Bi1 Ge1 Na1 Te3 in #156 by r2SCAN+rVV10 => net moment 0.0 μB per atom
K1 Sc1 Se2 in #166 by r2SCAN+rVV10 => net moment 0.0 μB per atom